Calculated properties

Within transition-state theory on r2SCAN+rVV10, the reaction O-H* + Hf(OiPr)4 → O-Hf(OiPr)3* + iPrOH (Hf(OiPr)4 = tetraisopropoxohafnium) at a full inhibitor layer of bis(dimethylamino)dimethylsilane (bound by SiMe2(NMe2)2 + H* → SiC4H12N* + C2H7N; 1.7 per nm²) on amorphous HfO2 with 6.7 OH per nm² (1.19 nm² cell, gas at 10 Pa) (remark: not checked against measurements; a surface atom is drawn up, over an unknown barrier; crowded by its periodic images; from a constrained structure, not a true saddle; one patch of a glass that a learned potential made; the top may be a constrained point on the way into the layer; with estimated vibrations) is found to have a log10 of the net rate per site in s⁻¹, ignoring competing reactions (150 °C) of -9.2, a log10 of the net rate per site in s⁻¹, ignoring competing reactions (250 °C) of -8.4 and a log10 of the net rate per site in s⁻¹, ignoring competing reactions (350 °C) of -7.8.
Within r2SCAN+rVV10, the reaction O-[C3H9Si]* + Cu(dmap)2 → O-Cu(dmap)* + [C3H9Si]dmap (Cu(dmap)2 = bis(1-dimethylamino-2-propoxo)copper) at a full inhibitor layer of (dimethylamino)trimethylsilane (bound by SiMe3(NMe2) + H* → SiC3H9* + C2H7N; 2.8 per nm²), less one molecule per cell, on amorphous SiO2 with 4.1 OH per nm² (1.45 nm² cell) (remark: an unconfirmed saddle; one patch of a glass that a learned potential made; the slab has a lower form) is found to have a reacting Si-O distance at the transition state (shorter of two) of 1.77 Å, a reacting Si-O distance at the transition state (longer of two) of 2.31 Å, a reacting Cu-O distance at the transition state (shorter of two) of 1.87 Å, a reacting Cu-O distance at the transition state (longer of two) of 2.45 Å and a reacting Cu-N distance at the transition state of 2.13 Å.
The reaction MoCl5 → MoCl4* + Cl* at a full inhibitor layer of pentanenitrile (bound by BuCN → C5H8N* + ½ H2; 2.8 per nm²), less one molecule per cell, on bare TiN(100) (1.78 nm² cell) was studied in r2SCAN+rVV10 (remark: not checked against measurements; its electronic state is in doubt), where its reaction energy (from the separated reactants to the adsorbed products) equals -5.75 eV.
The reaction C2H5S* → C2H5* + S* at a full inhibitor layer of ethanethiol (bound by EtSH → C2H5S* + ½ H2; 6.1 per nm²) on W(110) (clean surface) (simulation cell cross-section 1.48 nm²) was studied in transition-state theory on rev-vdW-DF2//r2SCAN+rVV10 (remark: r2SCAN+rVV10 missed its lab check on layers' densities and losses; other bonds change too; the loss may only thin the layer; the product can fall back, so it assumes a further step that takes 1 s; the products may lie far above their lowest places; with estimated vibrations), where its log10 of the net rate per site in s⁻¹, ignoring competing reactions (150 °C) equals 3.7 and its log10 of the net rate per site in s⁻¹, ignoring competing reactions (250 °C) equals 2.9.